First-principles data

| Crystal | Symmetry | System | Method | Remark | Mean transverse strain [%] |
|---|---|---|---|---|---|
| ordered Ge<sub>0.75</sub>Si<sub>0.25</sub> | P-3m1 | [0001] axis strained uniaxially by +1.6% | PBE | - | -0.201 |
| GaSSeTl | P-6m2 | [1-100] axis strained uniaxially by -2% | PBE+D3(BJ) | - | 0.552 |
| 8H-zinc sulfide | P6<sub>3</sub>mc | [0001] axis strained uniaxially by -0.75% | PBE | - | 0.177 |
| Al<sub>2</sub>CoIr | P4/mmm | [110] axis strained uniaxially by -2% | PBEsol | - | 0.518 |
| Sn3C2Ge | I-4m2 | +1% uniaxial strain along [110] | PBEsol | - | -0.326 |
| NbS<sub>4</sub>W | P-6m2 | [11-20] axis strained uniaxially by +1% | PBE+D3(BJ) | - | -0.181 |
| LuS<sub>2</sub>Tl | R-3m | [0001] axis strained uniaxially by +1% | PBEsol | - | -0.272 |
| θ-TaN | P-6m2 | +0.8% uniaxial strain along [1-100] | PBEsol | - | -0.170 |
| HfNb2Mo3N6 | P3m1 | +1.5% uniaxial strain along [1-100] | r2SCAN | - | -0.403 |
| Pb<sub>6</sub>Se<sub>7</sub>Sn | I4/mmm | [001] axis strained uniaxially by +2% | PBE | - | -0.185 |
| Ag<sub>3</sub>Co<sub>2</sub>Cu<sub>11</sub> | P3m1 | [0001] axis strained uniaxially by -1.6% | LDA | - | 0.454 |
| ordered GaSe<sub>0.5</sub>S<sub>0.5</sub> | P3m1 | [11-20] axis strained uniaxially by +2% | PBE+D3(BJ) | - | -0.501 |
| Al<sub>3</sub>Co | Pm-3m | [111] axis strained uniaxially by -3% | PBEsol | doubtful | 0.831 |
| Co<sub>4</sub>Rh | R-3m | [0001] axis strained uniaxially by +1.5% | PBEsol | - | -0.316 |
| Al<sub>2</sub>As<sub>4</sub>Ga<sub>3</sub>P | R3m | [0001] axis strained uniaxially by +1% | PBE | - | -0.176 |
| LiAgCl2 | R-3m | +1.6% uniaxial strain along [1-100] | PBEsol | - | -0.575 |
| Cd4HgS5 | P3m1 | +0.8% uniaxial strain along [0001] | PBEsol | - | -0.261 |
| intermetallic Er2CuAl3 | R-3m, No. 166 | [0001] axis strained uniaxially by -0.8% | LDA | - | 0.194 |
| C<sub>2</sub>HgTi<sub>2</sub> | P4mm | [110] axis strained uniaxially by -0.75% | PBE | - | 0.151 |
| In2AlAs3 | P3m1 | -1.2% uniaxial strain along [11-20] | PBEsol | - | 0.328 |
| CuLiSb<sub>6</sub>Zr<sub>4</sub> | I-42m | [110] axis strained uniaxially by -3% | PBEsol | - | 1.077 |
| C<sub>8</sub>Si<sub>5</sub>Zr<sub>3</sub> | P3m1 | [0001] axis strained uniaxially by -1% | PBE | - | 0.224 |
| Co3PtSi4 | R3 | +2% uniaxial strain along [0001] | PBE | - | -0.635 |
| silica | Pna2<sub>1</sub> | [001] axis strained uniaxially by +3.6% | PBEsol | - | -0.214 |